According to r²SCAN+rVV10, a gain peak (mostly the antisymmetric deformation of CH3 bonded to Si) in the infrared difference spectrum (after less before, reacting groups only, field normal to the surface, 20 cm-1 line width) of the step O-H* + SiMe3(NMe2) → O-SiMe3* + HNMe2 on TiN(111) with the next N layer sites fully taken by O and one third of the O capped with H (0.9 nm² per periodic cell) (remark: such values missed their lab check in r2SCAN+rVV10; an idealized termination; the product may have lower forms) has a harmonic wavenumber of 1467 cm-1.
At the RPBE at r²SCAN's lattice level, Ga on As's site next to interstitial Li in zinc-blende GaAs (F-43m) (charge -1, C3v symmetry, local vibrational mode: the 3rd highest of 3, mostly of atoms other than the defect's Li) (remark: may lie within the host's longitudinal optical band) shows a harmonic wavenumber (64-site cell, one k-point) of 300 cm-1.
According to rev-vdW-DF2, the band of the C-C stretch of CH3 bonded to C (mixed with the N-C stretch of CH3 bonded to N; N-C stretch of CH2 bonded to C and N; the 2nd highest in wavenumber of 3 such; one mode per cell) at the reacting site after the step O-H* + Hf(NEtMe)4 → O-Hf(NEtMe)3* + HNEtMe on Ge(100)-2×1 saturated with one OH and one H per dimer (OH groups aligned on one side of the row) (1.3 nm² per periodic cell) (remark: the product may have lower forms) has a harmonic wavenumber of 978 cm-1.
At the RPBE at r²SCAN's lattice level, the (Ge_Si–Si_N) defect complex in β-silicon nitride (P6_3/m, hexagonal) (charge +2, Cs symmetry, local vibrational mode: the 3rd highest of 3, mostly of atoms other than the defect's Si, in a phonon gap) (remark: its lab check passed, but had no case like this; may lie within the host's longitudinal optical band) shows a harmonic wavenumber of 757 cm-1.
According to r²SCAN+rVV10, the band of the antisymmetric N-C stretch of CH3 bonded to N (mixed with the rock of CH3 bonded to N; one mode per cell) at the reacting site after the step Si-H* + Mo(NtBu)2(NMe2)2 → Si-Mo(NtBu)2(NMe2)* + HNMe2 on Si(100)-(2×1):H with one H bonded to each Si of every dimer (1.2 nm² per periodic cell) (remark: the product may have lower forms) has a harmonic wavenumber of 1173 cm-1 and a harmonic wavenumber with D in place of H of 1152 cm-1.
According to HSE06 at r²SCAN's lattice, N_O in cubic yttrium oxide (charge +4, C1 symmetry, local vibrational mode: the 3rd highest of 3, mostly of atoms other than the defect's N) (remark: its lab check passed, but had no case like this) has a harmonic wavenumber of 718 cm-1.
At the r2SCAN level, the (Na_Sn–H_i) defect complex in alpha-tin monoxide (charge 0, C1 symmetry, local vibrational mode: the 3rd highest of 3, a bend or wag of H across its bond to O) shows a harmonic wavenumber of 773 cm-1, a harmonic wavenumber (D in place of the defect's H) of 572 cm-1 and a harmonic wavenumber (¹⁸O in place of ¹⁶O at an O 0.98 Å from the defect's H) of 771 cm-1.
According to r²SCAN+rVV10, the band of the symmetric Mo-F stretch of F bonded to three Mo (one mode per cell) at the reacting site before the step WF5* → WF4* + F* (earlier: WF6 dissociates at its bond to F) on clean Mo(110) (1.1 nm² per periodic cell) (remark: such values missed their lab check in r2SCAN+rVV10) has a harmonic wavenumber of 412 cm-1.